monoclinic Ga5CuFeBa (space group C2/m) by GGA-PBEsol -> volume 18.1 Å³/atom
monoclinic Ga5In3P4As4 (space group Cm) by MACE-MPA-0+D3(BJ) (machine-learned potential) -> volume 23.6 Å³/atom
rhombohedral Sn5InAg3Au3Pd3 (space group R3) by GGA-PBEsol -> volume 20.0 Å³/atom
triclinic TiSnS2Se2 (space group P-1) by r2SCAN+D3(BJ) -> volume 22.7 Å³/atom
tetragonal Al4Pd3PtSr2 (space group P-4m2) by r²SCAN -> volume 20.0 Å³/atom
monoclinic Bi2CaO4 (space group C2/m) by HSE -> volume 17.5 Å³/atom
orthorhombic Pd2YSi (space group Pnma) by r²SCAN -> volume 17.5 Å³/atom
tetragonal Ni2BaP4 (space group I4/mmm) by r²SCAN -> volume 17.5 Å³/atom
hexagonal GaIrFe (space group P-62m) by r²SCAN -> volume 14.0 Å³/atom
hexagonal CdBaOS (space group P6_3mc) by SevenNet-0 (machine-learned potential) -> volume 24.9 Å³/atom
rhombohedral NiPt3S8 (space group R-3m) by rev-vdW-DF2 -> volume 19.2 Å³/atom
rhombohedral Au3Pt (space group R-3m) by GGA-PBEsol -> volume 16.4 Å³/atom
trigonal HfNbCSn (space group P-3m1) by GGA-PBEsol -> volume 16.2 Å³/atom
monoclinic ZnGe2O5 (space group C2/c) by N12 -> volume 11.2 Å³/atom
orthorhombic CuAu2 (space group Pnma) by EAM (force field) -> volume 14.9 Å³/atom
monoclinic Sn2GeSi (space group C2/m) by GGA-PBEsol -> volume 27.7 Å³/atom